Simulation summary

According to GGA-PBEsol, SnSi3O8 (C2/m) (at 6 GPa) has a hole effective mass (harmonic mean over directions) of 1.281 m_e.